Computed values

| crystal | symmetry | case | method | volume [Å3/atom] |
|---|---|---|---|---|
| Bi2Zn2NaRb | P-3m1, no. 164 | - | r²SCAN | 31.0 |
| TiLiNO | P-6m2, no. 187 | - | MACE-MPA-0 (machine-learned potential) | 10.3 |
| Rh6AlHf2Sc3 | Immm, no. 71 | -1.2% biaxial strain parallel to (010) | r²SCAN | 16.2 |
| Pb5CuY | P4/mmm, no. 123 | - | r²SCAN+rVV10+SOC | 26.8 |